DFT results

Ni$_5$Te$_4$O$_{12}$Br$_2$ in No. 15
functional: r2SCAN+U+rVV10
electron mass (along b): 5.7 m_e

AgMg$_2$Sr$_2$ in No. 15
functional: DFT (r2SCAN)
nearest neighbours (Mg–Ag): 2.83 Å
nearest neighbours (Sr–Ag): 3.41 Å

C$_{20}$H$_{20}$Cl$_{14}$Hg$_3$N$_4$ in No. 2
functional: r2SCAN+rVV10
energy above hull: 191 meV/atom
cohesive energy: 4.24 eV/atom
density: 2.68 g/cm³
formation energy with spin-orbit coupling: -0.295 eV/atom

PdLaSbH in No. 156
functional: DFT (r2SCAN)
mean Bader basin volume (La): 21.9 Å³
mean Bader basin volume (Pd): 20.7 Å³
mean Bader basin volume (Sb): 29.1 Å³
mean Bader basin volume (H): 6.3 Å³

Y-Mn-Fe compound Y3MnFe8 in R3m, rhombohedral
functional: DFT (r2SCAN)
field gradient Vzz (Mn): -0.39 ×10²¹ V/m²
field gradient's asymmetry (Mn): 0.00
quadrupole coupling size (Mn): 3.14 MHz
highest NQR line (Mn): 0.942 MHz

IrYbSb in No. 62
functional: DFT (r2SCAN)
mean Bader charge (Yb): 1.47 e
mean Bader charge (Ir): -1.46 e
mean Bader charge (Sb): -0.02 e

AuNi$_2$Fe in No. 139
functional: DFT (r2SCAN)
states at the Fermi level per eV per atom of its element (Fe 3d): 0.44
states at the Fermi level per eV per atom of its element (Ni 3d): 0.51
states at the Fermi level per eV per atom of its element (Au 5d): 0.13

Ac2NI3 in C2/m
functional: r2SCAN+rVV10
mean Bader charge (Ac): 1.99 e
mean Bader charge (N): -1.88 e
mean Bader charge (I): -0.70 e

NaUO$_5$C in No. 31
functional: r2SCAN+U
electron mass (along a): 24 m_e
electron mass (along b): 39 m_e

Bi$_5$In$_2$Ca in No. 139
functional: r2SCAN+rVV10
interband ε2 (0.5 eV): 122
interband ε2 (0.75 eV): 70
interband ε2 (1 eV): 50
interband ε2 (1.25 eV): 45
interband ε2 (1.5 eV): 38
interband ε2 (2 eV): 20

Ag$_4$Ce$_3$Ge$_4$ in No. 71
functional: DFT (r2SCAN)
remark: One compound that might be among its lowest competing phases, Ce11Ag12Ge16 (structure by analogy, space group Immm, with 39 atoms in its primitive cell), went uncalculated, so the energy above the hull may be too low
energy above hull: 0.0 meV/atom

beta-LiUO$_6$As
functional: r2SCAN shifted to the HSE06 gap
refractive index at long wavelengths: 1.77
electronic permittivity: 3.12
refractive index at 589 nm: 1.79
birefringence at long wavelengths: 0.048
birefringence at 589 nm: 0.045
Abbe number: 40

Fe$_3$Ta$_2$Sc in No. 123
functional: DFT (r2SCAN)
shear modulus: 79.8 GPa
Young's modulus: 205 GPa
Poisson ratio: 0.29
density: 10.8 g/cm³
hydrostatic bulk modulus: 159 GPa
universal anisotropy index: 0.33

Ir$_2$NbTiCa in No. 119, 193Ir Mössbauer resonance
functional: DFT (r2SCAN)
isomer shift against Ir metal (Ir): 2.93 mm/s

Tl$_3$CsF$_6$ in No. 14
functional: DFT (r2SCAN)
mean Bader charge (Cs): 0.92 e
mean Bader charge (Tl): 1.21 e
mean Bader charge (F): -0.76 e

C$_4$H$_{14}$Cl$_2$N$_2$O in No. 15
functional: r2SCAN+rVV10
remark: elastically unstable
elastic constant (C46): 3.1 GPa

SrNiPt in P63/mmc
functional: DFT (r2SCAN)
mean interband ε2 from 800 to 2500 nm: 19

Ni$_4$MnLa in No. 65
functional: DFT (r2SCAN)
interband ε2 (3 eV): 14
interband ε2 (5 eV): 7.5

Mn$_2$GeI$_6$ in No. 162
functional: r2SCAN+U+rVV10 shifted to the HSE06 gap
onset of direct absorption at 1 per μm: 3.55 eV
calculated onset above band gap: 0.21 eV
onset of direct absorption at 10 per μm: 3.58 eV
direct absorption at 589 nm: 0.00 per μm
efficiency of an ideal solar cell 0.5 μm thick by direct absorption: 1.0 %

Ni5ZnGa2 in I4/mmm
functional: DFT (r2SCAN)
interband ε2 (0.5 eV): 65
interband ε2 (0.75 eV): 39
interband ε2 (1 eV): 30
interband ε2 (1.25 eV): 21
interband ε2 (1.5 eV): 21
interband ε2 (2 eV): 15

NaBe4SbO7 in P63mc
functional: DFT (r2SCAN)
electron mass (in the ab plane): 0.48 m_e
electron mass (along c): 1.2 m_e

AgPd$_3$Mg$_2$ in No. 123
functional: DFT (r2SCAN)
plasma frequency: 6.55 eV
rms Fermi velocity: 10.5 ×10⁵ m/s
resistivity times mean free path: 12.6 ×10⁻¹⁶ Ω m²
lowest plasma frequency: 6.13 eV
highest plasma frequency: 7.32 eV
resistivity times mean free path along best axis: 10.0 ×10⁻¹⁶ Ω m²

Au$_6$Ge$_2$Sb in No. 12
functional: DFT (r2SCAN)
shear modulus: 18.2 GPa
Young's modulus: 51.5 GPa
Poisson ratio: 0.42
density: 13.4 g/cm³
hydrostatic bulk modulus: 103 GPa
universal anisotropy index: 4.2

MoZnSr$_2$O$_6$ in No. 225
functional: DFT (r2SCAN)
bulk over shear modulus: 2.09
longitudinal sound speed: 6.56 km/s
transverse sound speed: 3.55 km/s
mean sound speed: 3.96 km/s
Debye temperature: 509 K
minimum lattice thermal conductivity: 1.4 W/(m K)